PBEsol gives adsorbed atomic F on the (100) surface of Cu [No. 225] (step-site F bonded to 2 edge Cu, non-reconstructed (9 -1 1) slab, steps ∥ [011], 11.4 Å terraces, 7.6 Å of step per adsorbate) a Δz above the unrelaxed step-edge atoms of 1.32 angstrom, a lateral position relative to the bulk-terminated step edge (lower-terrace side positive) of 0.46 angstrom and a minimum F-Cu distance of 1.93 angstrom.